First-principles data

Formula; Space group; Functional; Remark; E_f [eV per atom]
AlGaIn₃Sb₅; R3m, no. 160; PET-OMat-S (machine-learned potential); -; -0.11
BaAg2S2; P-3m1; DFT (PBEsol); doubtful: it includes the strain energy of another functional's geometry; -0.87
ordered Hf₀.₂₅Zr₀.₇₅N; P3̄m1, no. 164; AM05; doubtful: it includes the strain energy of another functional's geometry; -1.83
ordered Sn₀.₃₇₅Si₀.₁₂₅Ge₀.₅; P3m1, no. 156; DFT (PBEsol); -; 0.11